Crystal  Space group  Method  Remark  Heat of formation [eV atom⁻¹]
tetragonal In<sub>2</sub>N<sub>5</sub>Sc<sub>3</sub>  I4/mmm  DFT-HSE06  doubtful: it includes the strain energy of another functional's geometry  -1.14